First-principles data

According to DFT-PBEsol, the solute Al on the (0001) surface of Ru (P63/mmc) (unreconstructed, with the B step (close-packed, with a triangular microfacet), on the vicinal (01-19) surface with terraces 10.5 Å wide on average, between A and B steps in turn, one Al per 8.1 Å of step, with Al as an adatom on the terrace, in an hcp hollow) has a perpendicular distance d_⊥ above the bulk-terminated terrace of 1.83 Å and a shortest aluminum-ruthenium distance of 2.47 Å. According to rev-vdW-DF2//r2SCAN+rVV10, the etch step (*N)2(*NH)Zr(NH2) + HCl(g) → (*N)2(*NH)ZrCl + NH3(g) (HCl replacing NH2; Zr in place of the reacting Si atom; the site also has a dative bond to *NH) on (0001) surface of β-Si₃N₄ terminated by NH₂ (6.0 nm⁻²) and NH (6.0 nm⁻²) (computational cell spanning 1.50 nm² in the surface plane) (remark: r2SCAN+rVV10 missed its lab check on barriers; a barrierless path may exist; a higher saddle may lie on the way; the saddle covers only a later part of the step; the saddle may be that of another motion) has an activation energy relative to the start of the reaction path of 0.34 eV, an energy of the transition state with respect to the infinitely separated reactants of -1.58 eV and an overall reaction barrier, taken as the greatest climb from any state to a later one on the energy profile including desorption of 0.46 eV.